Simulation summary

- MgGa2 [P63/mmc]: r²SCAN density 4.94 g/cm³, energy above competing phases -6 meV/atom, cohesive energy 2.61 eV/atom, states at Fermi level 0.23 per eV per atom
- TlMgPS4 [I222]: r2SCAN+rVV10 density 3.60 g/cm³, energy above competing phases 36 meV/atom, cohesive energy 3.62 eV/atom
- Y2VO4(AsO4) [I-4m2]: r²SCAN density 4.52 g/cm³, energy above competing phases 0 meV/atom, cohesive energy 6.17 eV/atom
- Li5GeN3 [Imm2]: r2SCAN+rVV10 density 3.09 g/cm³, energy above competing phases 14 meV/atom, cohesive energy 3.59 eV/atom; vs expt.: Li5GeN3 (cubic, Ia-3): density = 2.95 g/cm³
- BaMnCrF7 [Imma]: GGA-PBE density 3.69 g/cm³, cohesive energy 4.75 eV/atom
- MgNi5P3 [Cmcm]: r²SCAN density 5.98 g/cm³, cohesive energy 4.43 eV/atom, states at Fermi level 0.41 per eV per atom
- Na2MoCl4 [P4/mcc]: r2SCAN+U+rVV10 density 2.66 g/cm³, energy above competing phases 124 meV/atom
- Ba2BeP2 [Ibam]: GGA-PBE density 4.27 g/cm³, energy above competing phases -22 meV/atom, cohesive energy 3.80 eV/atom